Compound  Space group  experiment  Theory  Result
tetragonal HfZr3O8 (hafnium zirconium oxide)  P-4m2  -  PBEsol  cell length a 3.578 Å; c-axis length 10.33 Å; ρ_calc 7.285 g/cc; nearest-neighbor distance averaged over all atoms 2.072 Å; minimum distance from Zr to its nearest neighbors 2.074 Å; longest Zr bond length in the first coordination shell 2.075 Å
cinnabar-type HgTe  -  HgTe (F-43m): density = 8.079 g/cm³ (single crystal, 290 K)  PBEsol  cell length a 4.516 Å; c-axis length 10.17 Å; ρ_calc 9.104 g/cc; nearest-neighbor distance averaged over all atoms 2.743 Å